Relaxed structures from a DFT study of these cases:
- dicarbonyl(cyclopentadienyl)cobalt adsorbed on a full inhibitor layer of acetylacetone (enol) (bound by Hacac → C5H7O2* + ½ H2; 2.7 per nm²) on bare Cu(111)
- the reaction CoCp(CO)2 → Co(C5H5)(CO)* + CO* (CoCp(CO)2 = dicarbonyl(cyclopentadienyl)cobalt) at a full inhibitor layer of acetylacetone (enol) (bound by Hacac → C5H7O2* + ½ H2; 2.7 per nm²) on bare Cu(111)
- the reaction [C5H7O2]* + CoCp(CO)2 → [C5H7O2]Co(C5H5)(CO)* + CO (CoCp(CO)2 = dicarbonyl(cyclopentadienyl)cobalt) at a full inhibitor layer of acetylacetone (enol) (bound by Hacac → C5H7O2* + ½ H2; 2.7 per nm²) on bare Cu(111)
- dicarbonyl(cyclopentadienyl)cobalt adsorbed on a full inhibitor layer of acetylacetone (enol) (bound by Hacac → C5H7O2* + ½ H2; 2.7 per nm²), less one molecule per cell, on bare Cu(111)
- the reaction CoCp(CO)2 → Co(C5H5)(CO)* + CO* (CoCp(CO)2 = dicarbonyl(cyclopentadienyl)cobalt) at a full inhibitor layer of acetylacetone (enol) (bound by Hacac → C5H7O2* + ½ H2; 2.7 per nm²), less one molecule per cell, on bare Cu(111)

They can include metastable forms and reference structures, such as a clean host or a free molecule. Learned potentials proposed many of the starting structures, and made any amorphous part.

A slab (C27CoCu108H33O10), relaxed in r2SCAN+rVV10 with the first 54 atoms held:
179
Lattice="13.0813 0 0 -6.5407 11.3288 0 0 0 27.5" pbc="T T F"
Cu 2.907 0 6
Cu 7.267 0 6
Cu 11.628 0 6
Cu 0.727 1.259 6
Cu 5.087 1.259 6
Cu 9.448 1.259 6
Cu -1.454 2.518 6
Cu 2.907 2.518 6
Cu 7.267 2.518 6
Cu 0.727 3.776 6
Cu 5.087 3.776 6
Cu 9.448 3.776 6
Cu -1.454 5.035 6
Cu 2.907 5.035 6
Cu 7.267 5.035 6
Cu -3.634 6.294 6
Cu 0.727 6.294 6
Cu 5.087 6.294 6
Cu -1.454 7.553 6
Cu 2.907 7.553 6
Cu 7.267 7.553 6
Cu -3.634 8.811 6
Cu 0.727 8.811 6
Cu 5.087 8.811 6
Cu -5.814 10.07 6
Cu -1.453 10.07 6
Cu 2.907 10.07 6
Cu 1.454 0 8.055
Cu 5.814 0 8.055
Cu 10.174 0 8.055
Cu -0.727 1.259 8.055
Cu 3.634 1.259 8.055
Cu 7.994 1.259 8.055
Cu 1.454 2.518 8.055
Cu 5.814 2.518 8.055
Cu 10.174 2.518 8.055
Cu -0.727 3.776 8.055
Cu 3.634 3.776 8.055
Cu 7.994 3.776 8.055
Cu -2.907 5.035 8.055
Cu 1.454 5.035 8.055
Cu 5.814 5.035 8.055
Cu -0.727 6.294 8.055
Cu 3.634 6.294 8.055
Cu 7.994 6.294 8.055
Cu -2.907 7.553 8.055
Cu 1.454 7.553 8.055
Cu 5.814 7.553 8.055
Cu -5.087 8.811 8.055
Cu -0.727 8.811 8.055
Cu 3.634 8.811 8.055
Cu -2.907 10.07 8.055
Cu 1.454 10.07 8.055
Cu 5.814 10.07 8.055
Cu 8.716 0.001 10.088
Cu 2.172 1.233 10.082
Cu 10.891 1.246 10.098
Cu 6.541 1.259 10.078
Cu -0.001 2.499 10.127
Cu 4.375 2.526 10.084
Cu 8.716 2.503 10.107
Cu 2.169 3.771 10.062
Cu 6.534 3.77 10.109
Cu 10.896 3.771 10.116
Cu -0.016 5.021 10.129
Cu 4.36 5.018 10.098
Cu 8.702 5.005 10.101
Cu -2.181 6.261 10.092
Cu 2.17 6.291 10.108
Cu 6.552 6.274 10.145
Cu 0.003 7.536 10.093
Cu 4.332 7.544 10.145
Cu -4.365 7.56 10.113
Cu -2.203 8.808 10.106
Cu 2.171 8.788 10.097
Cu 6.534 8.785 10.117
Cu -4.363 10.055 10.134
Cu -0.035 10.058 10.098
Cu 4.355 10.054 10.08
Cu -2.189 11.313 10.118
Cu 6.535 11.308 10.088
Cu 2.931 2.504 12.043
Cu 2.924 0.04 12.146
Cu 0.724 1.244 12.148
Cu 5.094 1.278 12.097
Cu -1.419 2.484 12.119
Cu 7.232 2.468 12.132
Cu 0.726 3.702 12.12
Cu 9.416 3.767 12.125
Cu 2.924 5.014 12.067
Cu 0.677 6.347 12.134
Cu 5.079 6.281 12.132
Cu 9.451 6.259 12.063
Cu -1.459 7.527 12.058
Cu 0.69 8.825 12.108
Cu 5.029 8.758 12.135
Cu -5.772 10.06 12.097
Cu 2.86 10.066 12.08
Cu 0.714 11.306 12.1
Cu 5.05 11.326 12.083
Cu 9.403 1.189 12.159
Cu 5.057 3.785 12.225
Cu -1.477 5.013 12.218
Cu 7.3 4.979 12.246
Cu 7.259 7.491 12.195
Cu 2.86 7.56 12.24
Cu -3.638 8.752 12.188
Cu -1.42 10.087 12.204
O 1.47 5.001 13.569
O 5.856 10.023 13.59
O 10.213 2.452 13.688
O -2.61 9.543 13.821
C 5.238 4.901 13.9
O 1.607 0.326 14.01
O 8.034 8.098 14.039
C 7.905 4.677 14.138
O -1.481 5.051 14.224
O 2.146 7.714 14.259
Co 6.455 3.602 14.354
H 4.913 1.117 14.481
O 4.661 5.738 14.534
H 9.985 0.241 14.745
H 7.574 0.922 14.719
H 2.225 2.816 14.774
O 8.773 5.151 14.779
C 10.524 2.293 14.938
C 1.598 4.832 14.853
C 5.869 9.967 14.884
H 0.511 3.01 15.042
H -0.33 8.886 15.001
C -2.431 9.073 15.005
H 3.845 9.38 15.05
C 5.545 1.777 15.062
C 1.393 0.001 15.214
C 6.956 1.672 15.189
C 8.44 7.917 15.222
H 4.979 8.071 15.198
C 1.488 3.422 15.316
C -1.647 4.607 15.38
C 1.969 7.239 15.406
C 10.229 0.95 15.54
C 4.811 9.114 15.484
C -1.1 9.362 15.62
H -0.897 10.435 15.593
C 11.063 3.281 15.737
C 1.804 5.869 15.733
H 6.731 6.703 15.699
C -3.384 8.342 15.701
C 6.806 10.614 15.669
H 3.256 0.883 15.818
C 5.115 2.903 15.819
H 4.104 3.272 15.89
C 7.391 2.742 16.019
H 11.091 0.589 16.1
H 9.382 1.002 16.228
H -0.979 6.477 16.179
C 7.526 7.242 16.211
H 1.872 9.222 16.244
C 2.403 0.383 16.265
H 8.412 2.983 16.271
H 1.64 3.324 16.39
C 6.254 3.503 16.416
C -1.441 5.559 16.531
C 1.932 8.19 16.584
H -1.025 9 16.644
H 4.776 9.197 16.569
H -3.137 8.068 16.719
H 6.733 10.459 16.739
H 11.169 3.029 16.787
H 1.796 5.623 16.788
H 8.084 6.554 16.847
H -3.797 10.82 16.794
H 7.077 8.005 16.854
H 1.944 1.045 17.003
H 6.26 4.382 17.042
H -2.42 5.789 16.961
H 1.085 7.964 17.233
H 2.837 8.063 17.184
H -0.831 5.107 17.316

A slab (C27CoCu108H33O10), relaxed in r2SCAN+rVV10 with the first 54 atoms held:
179
Lattice="13.0813 0 0 -6.5407 11.3288 0 0 0 27.5" pbc="T T F"
Cu 2.907 0 6
Cu 7.267 0 6
Cu 11.628 0 6
Cu 0.727 1.259 6
Cu 5.087 1.259 6
Cu 9.448 1.259 6
Cu -1.454 2.518 6
Cu 2.907 2.518 6
Cu 7.267 2.518 6
Cu 0.727 3.776 6
Cu 5.087 3.776 6
Cu 9.448 3.776 6
Cu -1.454 5.035 6
Cu 2.907 5.035 6
Cu 7.267 5.035 6
Cu -3.634 6.294 6
Cu 0.727 6.294 6
Cu 5.087 6.294 6
Cu -1.454 7.553 6
Cu 2.907 7.553 6
Cu 7.267 7.553 6
Cu -3.634 8.811 6
Cu 0.727 8.811 6
Cu 5.087 8.811 6
Cu -5.814 10.07 6
Cu -1.453 10.07 6
Cu 2.907 10.07 6
Cu 1.454 0 8.055
Cu 5.814 0 8.055
Cu 10.174 0 8.055
Cu -0.727 1.259 8.055
Cu 3.634 1.259 8.055
Cu 7.994 1.259 8.055
Cu 1.454 2.518 8.055
Cu 5.814 2.518 8.055
Cu 10.174 2.518 8.055
Cu -0.727 3.776 8.055
Cu 3.634 3.776 8.055
Cu 7.994 3.776 8.055
Cu -2.907 5.035 8.055
Cu 1.454 5.035 8.055
Cu 5.814 5.035 8.055
Cu -0.727 6.294 8.055
Cu 3.634 6.294 8.055
Cu 7.994 6.294 8.055
Cu -2.907 7.553 8.055
Cu 1.454 7.553 8.055
Cu 5.814 7.553 8.055
Cu -5.087 8.811 8.055
Cu -0.727 8.811 8.055
Cu 3.634 8.811 8.055
Cu -2.907 10.07 8.055
Cu 1.454 10.07 8.055
Cu 5.814 10.07 8.055
Cu 8.719 0.01 10.09
Cu 2.159 1.228 10.116
Cu 6.536 1.248 10.07
Cu 10.887 1.257 10.107
Cu 4.353 2.508 10.063
Cu 8.713 2.511 10.097
Cu -2.177 3.77 10.112
Cu 2.173 3.771 10.085
Cu 6.528 3.772 10.069
Cu -0.015 5.022 10.137
Cu 4.353 5.032 10.111
Cu 8.715 5.014 10.086
Cu -2.177 6.268 10.087
Cu 2.172 6.267 10.108
Cu 6.529 6.289 10.12
Cu 0.014 7.538 10.109
Cu 8.702 7.55 10.116
Cu -2.209 8.81 10.105
Cu 2.167 8.79 10.088
Cu 6.526 8.801 10.121
Cu -0.012 10.042 10.125
Cu -4.376 10.054 10.127
Cu 4.353 10.055 10.071
Cu -2.19 11.307 10.082
Cu 6.539 11.314 10.115
Cu 0.004 2.491 10.158
Cu 4.366 7.527 10.152
Cu 2.922 0.024 12.129
Cu 7.253 0.015 12.124
Cu 11.575 0.029 12.068
Cu 5.095 1.253 12.071
Cu -1.418 2.497 12.148
Cu 2.932 2.487 12.072
Cu 7.213 2.502 12.101
Cu 0.732 3.696 12.142
Cu 5.058 3.717 12.097
Cu 9.417 3.76 12.109
Cu 2.944 5 12.143
Cu 7.293 4.987 12.105
Cu 0.685 6.335 12.139
Cu 9.455 6.275 12.069
Cu -1.467 7.549 12.058
Cu 2.897 7.542 12.114
Cu 5.005 8.767 12.147
Cu -5.799 10.077 12.14
Cu 2.852 10.082 12.059
Cu 9.381 1.22 12.179
Cu -1.494 5.025 12.194
Cu 7.199 7.503 12.158
Cu -3.629 8.75 12.173
Cu 0.713 8.846 12.206
Cu -1.395 10.08 12.161
Cu 0.739 1.227 12.275
Cu 5.057 6.237 12.294
O 1.326 5.003 13.616
O 5.609 10.137 13.606
O 10.124 2.517 13.707
O -2.794 10.081 13.693
O 7.999 8.57 13.817
O 1.359 7.764 13.948
Co 5.964 4.737 14.139
C 7.61 5.317 14.076
O -1.657 5.1 14.183
O 1.204 0.68 14.295
C 4.724 5.885 14.542
H 6.375 2.233 14.621
O 8.539 5.843 14.588
H 3.155 10.149 14.595
H 3.713 2.25 14.837
C 5.235 10.421 14.822
H 8.483 1.032 14.859
C 1.115 5.002 14.896
C 9.874 2.647 14.979
H -0.062 3.255 15.014
C -2.791 9.947 14.977
O 4.041 6.611 15.148
C -4.895 8.627 15.078
H 4.009 8.714 15.119
H 1.652 2.998 15.249
C 5.793 2.953 15.186
C 1.212 7.464 15.173
H -0.745 10.458 15.166
C -2.164 4.908 15.314
C 3.96 9.795 15.254
C 0.71 0.451 15.426
C 4.395 2.849 15.431
H 6.257 7.786 15.434
C 0.832 3.673 15.489
C 9.083 1.545 15.616
H 4.69 0.385 15.679
C 10.276 3.72 15.747
C 1.123 6.151 15.661
C -3.772 9.242 15.659
H 1.196 9.543 15.703
C -1.682 10.632 15.7
C 5.98 11.198 15.681
H -1.734 6.937 15.829
H 9.774 0.818 16.046
C 7.163 8.018 15.987
C 6.309 3.911 16.12
C 1.096 8.573 16.181
H 7.355 4.068 16.347
C -2.096 6.034 16.315
H 3.709 10.023 16.289
H 2.485 1.2 16.411
H 8.436 1.915 16.411
H 7.548 7.086 16.407
C 4.073 3.642 16.554
H 0.682 3.722 16.566
C 1.507 0.798 16.663
H 0.983 6.035 16.728
H -3.086 6.216 16.735
H 0.13 8.516 16.69
H -3.69 9.195 16.738
H -1.596 10.315 16.739
H 5.63 11.248 16.706
H 9.949 3.711 16.781
H 6.931 8.694 16.812
H 1.87 8.457 16.945
H 3.085 3.805 16.957
C 5.229 4.289 16.975
H -1.426 5.77 17.138
H 0.961 1.528 17.265
H -4.91 11.236 17.281
H 5.298 5.005 17.783

A slab (C27CoCu108H33O10), relaxed in r2SCAN+rVV10 with the first 54 atoms held:
179
Lattice="13.0813 0 0 -6.5407 11.3288 0 0 0 27.5" pbc="T T F"
Cu 2.907 0 6
Cu 7.267 0 6
Cu 11.628 0 6
Cu 0.727 1.259 6
Cu 5.087 1.259 6
Cu 9.448 1.259 6
Cu -1.454 2.518 6
Cu 2.907 2.518 6
Cu 7.267 2.518 6
Cu 0.727 3.776 6
Cu 5.087 3.776 6
Cu 9.448 3.776 6
Cu -1.454 5.035 6
Cu 2.907 5.035 6
Cu 7.267 5.035 6
Cu -3.634 6.294 6
Cu 0.727 6.294 6
Cu 5.087 6.294 6
Cu -1.454 7.553 6
Cu 2.907 7.553 6
Cu 7.267 7.553 6
Cu -3.634 8.811 6
Cu 0.727 8.811 6
Cu 5.087 8.811 6
Cu -5.814 10.07 6
Cu -1.453 10.07 6
Cu 2.907 10.07 6
Cu 1.454 0 8.055
Cu 5.814 0 8.055
Cu 10.174 0 8.055
Cu -0.727 1.259 8.055
Cu 3.634 1.259 8.055
Cu 7.994 1.259 8.055
Cu 1.454 2.518 8.055
Cu 5.814 2.518 8.055
Cu 10.174 2.518 8.055
Cu -0.727 3.776 8.055
Cu 3.634 3.776 8.055
Cu 7.994 3.776 8.055
Cu -2.907 5.035 8.055
Cu 1.454 5.035 8.055
Cu 5.814 5.035 8.055
Cu -0.727 6.294 8.055
Cu 3.634 6.294 8.055
Cu 7.994 6.294 8.055
Cu -2.907 7.553 8.055
Cu 1.454 7.553 8.055
Cu 5.814 7.553 8.055
Cu -5.087 8.811 8.055
Cu -0.727 8.811 8.055
Cu 3.634 8.811 8.055
Cu -2.907 10.07 8.055
Cu 1.454 10.07 8.055
Cu 5.814 10.07 8.055
Cu 8.728 0.003 10.104
Cu 2.17 1.226 10.101
Cu 10.89 1.245 10.14
Cu 6.541 1.254 10.063
Cu 0.001 2.508 10.123
Cu 4.365 2.515 10.067
Cu 8.728 2.493 10.116
Cu 2.179 3.781 10.072
Cu 6.535 3.773 10.089
Cu 10.903 3.767 10.081
Cu -0.006 5.026 10.108
Cu 4.366 5.026 10.129
Cu 8.709 5.015 10.085
Cu -2.182 6.283 10.099
Cu 2.172 6.286 10.119
Cu 6.526 6.273 10.112
Cu -0.01 7.545 10.102
Cu 4.34 7.498 10.141
Cu -4.365 7.564 10.116
Cu -2.216 8.809 10.123
Cu 2.191 8.786 10.088
Cu 6.536 8.799 10.085
Cu -0.022 10.064 10.072
Cu 4.364 10.059 10.089
Cu -2.21 11.311 10.114
Cu 6.534 11.319 10.086
Cu -4.357 10.061 10.173
Cu 2.935 2.51 12.042
Cu 0.749 1.28 12.134
Cu 5.11 1.253 12.061
Cu 7.243 2.483 12.093
Cu 11.636 2.484 12.12
Cu 0.739 3.725 12.114
Cu 9.43 3.727 12.093
Cu 2.947 5.009 12.116
Cu -1.476 5.056 12.128
Cu 9.424 6.273 12.071
Cu 0.673 6.352 12.133
Cu -1.475 7.528 12.116
Cu 7.224 7.532 12.116
Cu 0.73 8.841 12.062
Cu 5.056 8.756 12.085
Cu 7.228 10.026 12.103
Cu -1.404 10.122 12.126
Cu 2.9 10.058 12.091
Cu 0.73 11.327 12.092
Cu 5.05 11.271 12.141
Cu 2.906 0.028 12.245
Cu 5.091 3.734 12.154
Cu 7.304 4.978 12.151
Cu 2.896 7.542 12.221
Cu 9.434 1.226 12.263
Cu 5.093 6.243 12.319
Cu -3.691 8.781 12.282
O 1.349 5.026 13.628
O 0.026 0.01 13.661
O -2.084 3.869 13.724
O -2.025 9.012 13.677
C 7.781 5.347 14
O 2.204 7.699 14.162
O -4.718 8.501 14.167
O 2.875 0.365 14.282
O 9.458 1.478 14.291
C 5.336 6.368 14.298
H 4.323 2.315 14.436
Co 6.096 4.715 14.37
H 6.979 1.919 14.604
O 8.741 5.688 14.604
C 1.491 4.909 14.912
H -0.961 5.769 14.883
C 6.533 11.087 14.933
H 2.018 2.867 14.954
C 5.019 2.929 14.99
C -2.118 3.974 15.01
O 4.98 7.209 15.041
H 0.183 8.921 15.039
C -1.932 9.051 14.964
H 5.163 9.49 14.994
H 4.409 11.065 15.037
C 6.417 2.697 15.105
H 0.308 3.145 15.143
H -0.452 10.544 15.173
C 2.154 7.285 15.346
C 2.395 0.295 15.443
C 1.29 3.526 15.439
C -4.308 8.433 15.358
C 5.256 10.495 15.422
C 9.693 1.855 15.466
C -0.616 9.509 15.498
C -1.575 5.235 15.61
C 1.827 5.962 15.742
C 10.426 3.003 15.846
C 4.698 4.051 15.799
C -2.984 8.705 15.788
C -5.483 11.306 15.787
H 3.73 4.51 15.903
H -2.406 5.889 15.879
C 6.952 3.68 15.987
H 2.556 9.267 16.032
H 6.776 8.244 16.117
H 8.535 0.196 16.17
H 7.995 3.8 16.234
H 4.359 0.401 16.308
C 5.895 4.516 16.42
C 7.794 8.028 16.426
C 2.482 8.263 16.446
H 1.397 3.459 16.521
H -0.994 5.035 16.512
H 5.213 10.418 16.508
C 3.327 0.593 16.596
C 9.104 1.024 16.588
H 7.88 6.946 16.565
H -0.557 9.453 16.585
H 1.863 5.753 16.805
H -5.68 11.155 16.841
H 3.248 1.653 16.855
H 10.499 3.194 16.911
H 3.447 7.995 16.882
H -2.801 8.699 16.855
H 5.975 5.367 17.08
H 9.896 0.634 17.232
H 8.446 1.631 17.215
H 1.735 8.236 17.242
H 8.018 8.512 17.378
H 3.069 0.012 17.481

A slab (C20Cu108H28O8), relaxed in r2SCAN+rVV10 with the first 54 atoms held:
164
Lattice="13.0813 0 0 -6.5407 11.3288 0 0 0 25" pbc="T T F"
Cu 2.907 0 6
Cu 7.267 0 6
Cu 11.628 0 6
Cu 0.727 1.259 6
Cu 5.087 1.259 6
Cu 9.448 1.259 6
Cu -1.454 2.518 6
Cu 2.907 2.518 6
Cu 7.267 2.518 6
Cu 0.727 3.776 6
Cu 5.087 3.776 6
Cu 9.448 3.776 6
Cu -1.454 5.035 6
Cu 2.907 5.035 6
Cu 7.267 5.035 6
Cu -3.634 6.294 6
Cu 0.727 6.294 6
Cu 5.087 6.294 6
Cu -1.454 7.553 6
Cu 2.907 7.553 6
Cu 7.267 7.553 6
Cu -3.634 8.811 6
Cu 0.727 8.811 6
Cu 5.087 8.811 6
Cu -5.814 10.07 6
Cu -1.453 10.07 6
Cu 2.907 10.07 6
Cu 1.454 0 8.056
Cu 5.814 0 8.056
Cu 10.174 0 8.056
Cu -0.727 1.259 8.056
Cu 3.634 1.259 8.056
Cu 7.994 1.259 8.056
Cu 1.454 2.518 8.056
Cu 5.814 2.518 8.056
Cu 10.174 2.518 8.056
Cu -0.727 3.776 8.056
Cu 3.634 3.776 8.056
Cu 7.994 3.776 8.056
Cu -2.907 5.035 8.056
Cu 1.454 5.035 8.056
Cu 5.814 5.035 8.056
Cu -0.727 6.294 8.056
Cu 3.634 6.294 8.056
Cu 7.994 6.294 8.056
Cu -2.907 7.553 8.056
Cu 1.454 7.553 8.056
Cu 5.814 7.553 8.056
Cu -5.087 8.811 8.056
Cu -0.727 8.811 8.056
Cu 3.634 8.811 8.056
Cu -2.907 10.07 8.056
Cu 1.454 10.07 8.056
Cu 5.814 10.07 8.056
Cu 2.166 1.241 10.098
Cu 6.543 1.244 10.08
Cu 4.364 2.498 10.074
Cu 8.728 2.483 10.114
Cu 10.897 3.742 10.106
Cu 2.167 3.771 10.085
Cu 6.539 3.766 10.071
Cu -0.001 5.022 10.096
Cu 4.352 5.014 10.094
Cu 8.707 5.016 10.074
Cu -2.199 6.283 10.06
Cu 2.172 6.281 10.13
Cu 6.548 6.298 10.106
Cu -0.002 7.532 10.091
Cu 4.327 7.522 10.106
Cu 8.715 7.559 10.125
Cu -2.202 8.811 10.117
Cu 2.181 8.782 10.093
Cu 6.545 8.795 10.098
Cu -4.358 10.061 10.138
Cu -0.024 10.058 10.102
Cu 4.364 10.068 10.089
Cu -2.192 11.306 10.133
Cu 2.18 11.324 10.102
Cu 6.531 11.326 10.088
Cu 10.89 1.249 10.169
Cu -0.02 2.508 10.154
Cu 0.75 1.285 12.138
Cu 5.123 1.262 12.112
Cu 2.954 2.519 12.065
Cu 7.243 2.514 12.095
Cu 0.722 3.752 12.137
Cu 5.111 3.751 12.132
Cu 9.399 3.776 12.114
Cu -1.495 5.039 12.079
Cu 2.985 5.005 12.126
Cu 7.258 4.998 12.125
Cu 9.443 6.229 12.085
Cu 0.67 6.33 12.149
Cu 5.1 6.251 12.124
Cu -1.463 7.495 12.067
Cu 0.714 8.807 12.085
Cu 5.059 8.753 12.072
Cu 2.892 10.036 12.077
Cu 7.247 10.038 12.085
Cu 0.71 11.311 12.117
Cu 5.04 11.264 12.148
Cu 2.924 0.013 12.159
Cu 9.417 1.234 12.235
Cu 11.591 2.542 12.244
Cu 2.912 7.527 12.234
Cu 7.225 7.489 12.2
Cu -3.628 8.765 12.198
Cu -1.407 10.054 12.215
O 1.486 5.039 13.635
O 6.502 11.301 13.632
O 8.132 8.298 13.889
O -2.372 9.289 13.895
O 2.671 0.534 14.068
O 9.084 0.944 14.19
O 11.522 2.53 14.242
O 2.447 7.727 14.189
H -1.198 5.08 14.675
H 6.608 1.728 14.828
H 2.549 2.932 14.907
C 1.777 4.886 14.895
H -0.287 7.854 14.9
H 4.904 9.656 14.912
C 6.516 11.021 14.901
C 8.719 1.844 15.013
C 10.791 3.27 14.976
H 7.365 5.976 15.047
C 8.487 7.767 14.999
C -2.252 8.608 14.969
H 0.802 2.992 15.054
C 2.395 0.181 15.246
H 4.449 11.314 15.249
C 9.471 2.977 15.362
C 1.725 3.478 15.385
C 2.379 7.279 15.361
C -1.664 4.534 15.506
H -0.387 9.486 15.532
C 5.214 10.559 15.456
C 7.358 1.654 15.627
C -3.324 7.926 15.563
C -0.878 8.511 15.554
C 2.131 5.932 15.728
C 7.476 6.881 15.659
H 6.501 7.374 15.662
C -5.427 11.113 15.687
H 4.455 0.021 15.755
H 7.287 0.642 16.033
H 9.001 3.678 16.04
H -2.384 5.185 15.997
H 2.457 9.279 16.107
H -0.866 4.281 16.21
C 3.515 0.264 16.251
H 7.128 2.384 16.402
H 1.828 3.404 16.467
H -3.129 7.418 16.499
C 2.621 8.267 16.476
H 5.262 10.347 16.523
H 3.591 1.297 16.607
H -0.873 8.099 16.563
H 7.76 6.597 16.672
H -5.53 10.844 16.73
H 2.243 5.693 16.779
H 3.662 8.191 16.804
H -3.185 10.942 17.11
H 1.987 8.067 17.341

A slab (C27CoCu108H33O10), relaxed in r2SCAN+rVV10 with the first 54 atoms held:
179
Lattice="13.0813 0 0 -6.5407 11.3288 0 0 0 27.5" pbc="T T F"
Cu 2.907 0 6
Cu 7.267 0 6
Cu 11.628 0 6
Cu 0.727 1.259 6
Cu 5.087 1.259 6
Cu 9.448 1.259 6
Cu -1.454 2.518 6
Cu 2.907 2.518 6
Cu 7.267 2.518 6
Cu 0.727 3.776 6
Cu 5.087 3.776 6
Cu 9.448 3.776 6
Cu -1.454 5.035 6
Cu 2.907 5.035 6
Cu 7.267 5.035 6
Cu -3.634 6.294 6
Cu 0.727 6.294 6
Cu 5.087 6.294 6
Cu -1.454 7.553 6
Cu 2.907 7.553 6
Cu 7.267 7.553 6
Cu -3.634 8.811 6
Cu 0.727 8.811 6
Cu 5.087 8.811 6
Cu -5.814 10.07 6
Cu -1.453 10.07 6
Cu 2.907 10.07 6
Cu 1.454 0 8.055
Cu 5.814 0 8.055
Cu 10.174 0 8.055
Cu -0.727 1.259 8.055
Cu 3.634 1.259 8.055
Cu 7.994 1.259 8.055
Cu 1.454 2.518 8.055
Cu 5.814 2.518 8.055
Cu 10.174 2.518 8.055
Cu -0.727 3.776 8.055
Cu 3.634 3.776 8.055
Cu 7.994 3.776 8.055
Cu -2.907 5.035 8.055
Cu 1.454 5.035 8.055
Cu 5.814 5.035 8.055
Cu -0.727 6.294 8.055
Cu 3.634 6.294 8.055
Cu 7.994 6.294 8.055
Cu -2.907 7.553 8.055
Cu 1.454 7.553 8.055
Cu 5.814 7.553 8.055
Cu -5.087 8.811 8.055
Cu -0.727 8.811 8.055
Cu 3.634 8.811 8.055
Cu -2.907 10.07 8.055
Cu 1.454 10.07 8.055
Cu 5.814 10.07 8.055
Cu 4.363 0 10.096
Cu 13.051 0.002 10.117
Cu 2.164 1.249 10.097
Cu 6.529 1.228 10.147
Cu 10.918 1.234 10.123
Cu -0.005 2.517 10.074
Cu 4.384 2.504 10.141
Cu 8.721 2.518 10.089
Cu 2.185 3.768 10.063
Cu 6.519 3.764 10.113
Cu 10.901 3.755 10.11
Cu 4.363 5.016 10.084
Cu 8.708 5.024 10.147
Cu -0.021 5.051 10.123
Cu -2.195 6.274 10.109
Cu 2.157 6.278 10.096
Cu 6.531 6.253 10.095
Cu 4.36 7.529 10.071
Cu 8.724 7.541 10.117
Cu -2.194 8.801 10.107
Cu 2.151 8.796 10.086
Cu 6.528 8.786 10.059
Cu -0.01 10.048 10.139
Cu -4.362 10.061 10.068
Cu 4.371 10.088 10.112
Cu 2.155 11.314 10.079
Cu -0.017 7.548 10.153
Cu 7.218 10.029 12.038
Cu 2.86 0.044 12.077
Cu 9.452 1.211 12.064
Cu 0.761 1.255 12.12
Cu 2.885 2.529 12.092
Cu 7.275 2.501 12.11
Cu 11.63 2.494 12.108
Cu 9.446 3.722 12.146
Cu 0.748 3.783 12.068
Cu 2.897 5.039 12.101
Cu 5.067 6.3 12.137
Cu -1.491 7.548 12.125
Cu 2.931 7.533 12.064
Cu 7.226 7.519 12.085
Cu -3.731 8.812 12.132
Cu 5.075 8.768 12.08
Cu 2.925 10.028 12.057
Cu -1.456 10.071 12.1
Cu 7.308 0.005 12.183
Cu 5.069 1.26 12.229
Cu 5.018 3.792 12.241
Cu -1.428 5.012 12.151
Cu 7.248 5.001 12.23
Cu 0.749 6.243 12.222
Cu 9.392 6.288 12.168
Cu 0.736 8.768 12.203
Cu 5.053 11.226 12.395
O -3 10.148 13.632
O -0.576 1.476 13.711
O 10.542 4.283 13.845
C 7.068 3.931 13.919
O -2.485 7.088 13.872
O 0.699 10.11 13.854
O 0.601 7.357 13.97
C 4.394 4.02 14.133
O 5.3 1.067 14.226
H 6.36 8.064 14.331
Co 5.793 5.16 14.367
O 7.691 3.097 14.503
H -5.525 9.994 14.546
O 4.914 10.355 14.457
O 3.533 3.519 14.771
C -3.49 10.495 14.789
H 9.218 0.279 14.887
H -0.019 3.714 14.878
C -0.298 1.607 14.97
H 1.459 2.776 14.979
C 6.155 7.213 14.964
C 1.329 10.006 14.964
C 10.505 4.44 15.113
C -2.174 6.895 15.098
H 3.938 7.276 15.079
C 1.2 7.52 15.084
H -4.509 8.657 15.06
H 2.045 5.573 15.234
C -4.692 9.723 15.211
C 4.717 0.956 15.33
H -1.331 8.852 15.266
H 10.153 2.346 15.37
C 0.436 2.843 15.359
H 8.179 6.36 15.393
C 4.862 6.801 15.373
H 7.636 0.726 15.484
C 7.109 6.339 15.549
C 1.858 11.277 15.538
C 3.582 0.147 15.597
C 1.555 8.776 15.597
C 5.247 10.751 15.602
C -2.293 5.658 15.739
C 12.437 0.648 15.899
C 1.494 6.277 15.866
C -1.752 8.083 15.911
C 10.181 3.251 15.97
H 0.544 5.792 16.113
H 6.012 2.448 16.154
C 5.021 5.675 16.235
H -4.986 9.922 16.24
C 6.404 5.386 16.344
H 0.474 2.987 16.439
H 9.2 3.386 16.433
H -2.623 8.504 16.421
C 5.278 1.725 16.502
H 3.121 0.269 16.57
H 2.041 8.797 16.563
H 4.126 9.199 16.554
H 2.235 11.166 16.554
H 4.223 5.108 16.687
H -1.031 7.805 16.679
H 10.915 3.145 16.77
H -2.177 5.647 16.817
H 2.052 6.474 16.781
C 4.977 9.838 16.773
H -0.4 0.844 16.935
H 6.845 4.581 16.91
H 5.841 9.183 16.923
H 4.477 2.233 17.041
H 5.756 1.032 17.201
H 4.812 10.397 17.694
